Computed values

Task: estimate the DFT (PBEsol) result for a foreign In atom on the (100) crystal face of Cu (space group Fm-3m) (In embedded in the topmost layer midway between steps, replacing one Cu, In–In spacing 7.6 Å parallel to the steps, which run along [011] between 11.4 Å terraces on non-reconstructed vicinal (9 -1 1)).
Answer: height above the unrelaxed terrace 0.47 Å and shortest In-Cu distance 2.62 Å